formula & space group & method & nearest-neighbour spacing d(Rh–Rh) [Å] & minimum Rh–Cd interatomic distance [Å] & minimum Sr–Rh interatomic distance [Å] \\
\hline
orthorhombic CdRh$_2$Sr$_2$ & Immm & r2SCAN & 2.62 & 2.77 & 3.17 \\